* SrFe2(PO4)2·2H2O (space group C2/m, No. 12): r2SCAN+U electron effective mass 33.00 m0
* HgZnS2 (space group R3m): r2SCAN meta-GGA electron effective mass 0.12 m0
* Na3Ce2USe6 (space group C2/m, No. 12): r2SCAN+rVV10 electron effective mass 0.77 m0
* SrTiF6 (space group R-3, No. 148): r2SCAN meta-GGA electron effective mass 19.00 m0
* K3AgMn2Cl8 (space group P-3m1, No. 164): r2SCAN+U+rVV10 electron effective mass 0.55 m0
* BaBi(BF4)F6 (space group Pnma, No. 62): r2SCAN meta-GGA electron effective mass 2.50 m0
* KBeMnS3 (space group Cmcm, No. 63): r2SCAN meta-GGA electron effective mass 1.30 m0
* C16H15ClN4O2 (space group P-1, No. 2): r2SCAN+rVV10 electron effective mass 7.70 m0